Calculated properties

trigonal ZrNb2MoN4 [P3m1] / PET-MAD-S 1.6 (machine-learned potential) (remark: without LO-TO splitting) / highest optical phonon frequency at Γ 668 cm-1
rutile-type NiF2, oxygen-on-fluorine substitution (OF), 1 out of 16 / r²SCAN (remark: doubtful: the run may have ended in a false, metastable or unconverged electronic or spin state) / calculated HOMO-LUMO gap 0.248 eV